{"formula": "InCrTeO6", "sg": "No. 163", "xc": "r²SCAN+U", "mh* (ab plane) [m_e]": 3.5, "hole effective mass along the c axis [m_e]": 4.0}
{"formula": "HfGa12", "sg": "No. 204", "xc": "r²SCAN", "L* (CIELAB colour)": 92, "colour parameter a*": 0.00, "b*": 0.00, "C*": 0.00}